compound & system & method & remark & result \\
\hline
methylated a-SiO$_2$ representing SiOCH, with surface densities of 2.8 nm⁻² for Si-CH$_3$ and 1.4 nm⁻² for OH & reaction C4H12NSi* + NH3 → C4H14N2Si + H* at a full inhibitor layer of bis(dimethylamino)dimethylsilane (bound by SiMe2(NMe2)2 + H* → SiC4H12N* + C2H7N; 0.7 per nm²), supercell area 1.45 nm², p$_{gas}$ = 10 Pa & transition-state theory on rev-vdW-DF2//r2SCAN+rVV10 & r2SCAN+rVV10 missed its lab check on layers' densities and losses; one patch of a glass that a learned potential made; the slab may have a lower form & Arrhenius activation energy referenced to the adsorbed state at 250 °C 1.40 eV; log10[k(250 °C)/s⁻¹] for the adsorbed precursor state reacting -3.9; log10 k$_r$ (reverse reaction, k$_r$ in s⁻¹) at 250 °C 3.2; −k$_B$ d ln k$_{des}$/d(1/T) of the gaseous product at 250 °C 0.78 eV; log10(k$_{des}$/s⁻¹) of the gaseous product at 250 °C 11.1; log10 of the fraction of impinging molecules that react at 250 °C -15.8 \\
bare (100) face of TiN & reaction [C4H7O]* + Ru(tmm)(CO)3 → [C4H7O]Ru(tmm)(CO)2* + CO (Ru(tmm)(CO)3 = tricarbonyl(trimethylenemethane)ruthenium) at a full inhibitor layer of butanal (bound by butanal → C4H7O* + ½ H2; 5.6 per nm²), less one molecule per cell,, supercell area 1.78 nm², p$_{gas}$ = 10 Pa & transition-state theory on optB88-vdW//r2SCAN+rVV10 & not checked against measurements; from a constrained structure, not a true saddle; with estimated vibrations & Arrhenius activation energy referenced to the adsorbed state at 250 °C 2.18 eV; log10[k(250 °C)/s⁻¹] for the adsorbed precursor state reacting -9.7; log10 of the fraction of impinging molecules that react at 250 °C -22.1 \\
clean Ru(0001) surface & reaction Ru(EtCp)2 → C14H17Ru* + H* (by C-H scission; Ru(EtCp)2 = bis(ethylcyclopentadienyl)ruthenium) at a full inhibitor layer of aniline (bound by aniline → C6H6N* + ½ H2; 1.9 per nm²), less one molecule per cell,, supercell area 1.57 nm², p$_{gas}$ = 10 Pa & transition-state theory on optB88-vdW//r2SCAN+rVV10 & not checked against measurements; with estimated vibrations & Arrhenius activation energy referenced to the adsorbed state at 250 °C 0.52 eV; log10[k(250 °C)/s⁻¹] for the adsorbed precursor state reacting 8.0; log10 k$_r$ (reverse reaction, k$_r$ in s⁻¹) at 250 °C 6.7; log10 of the fraction of impinging molecules that react at 250 °C 0.0 \\
native copper oxide modeled as Cu$_2$O(100) with 5.6 bridging OH nm⁻² & reaction Ru(EtCp)2 → C14H17Ru* + H* (by C-H scission; Ru(EtCp)2 = bis(ethylcyclopentadienyl)ruthenium) at a full inhibitor layer of acetic acid (bound by AcOH + OH* → C2H3O2* + H2O; 5.6 per nm²), supercell area 1.43 nm², p$_{gas}$ = 10 Pa & transition-state theory on optB88-vdW//r2SCAN+rVV10 & not checked against measurements; a higher saddle may lie on the way; other bonds change too; with estimated vibrations & Arrhenius activation energy referenced to the adsorbed state at 250 °C 2.97 eV; log10[k(250 °C)/s⁻¹] for the adsorbed precursor state reacting -14.6; log10 k$_r$ (reverse reaction, k$_r$ in s⁻¹) at 250 °C 6.9; log10 of the site-normalised forward rate (s⁻¹) at 250 °C, reverse step neglected -22.0 \\